(2,4-dimethylpentadienyl)(ethylcyclopentadienyl)ruthenium adsorbed on bare β-Mo2N(001), coverage 0.69 per nm², intact by r2SCAN+rVV10 (remark: partly dissociated, with a bond stretched by over 18%; the surface is metastable, as it has a lower form) → shortest bond from adsorbate Ru to surface Mo 2.78 Å, shortest bond from adsorbate C to surface Mo 2.25 Å, shortest bond from adsorbate H to surface Mo 2.05 Å, shortest bond from adsorbate Ru to surface N 2.02 Å, largest change in Ru-C bond length on adsorption 1.310 Å, largest change in C-H bond length on adsorption 0.059 Å
RuCpEt(CO)2 adsorbed on bare Mo(110), coverage 0.89 per nm², intact by r2SCAN+rVV10 → shortest bond from adsorbate Ru to surface Mo 2.73 Å, shortest bond from adsorbate C to surface Mo 2.04 Å, shortest bond from adsorbate O to surface Mo 2.18 Å, shortest bond from adsorbate H to surface Mo 1.93 Å, largest change in Ru-C bond length on adsorption 0.290 Å, largest change in C-O bond length on adsorption 0.189 Å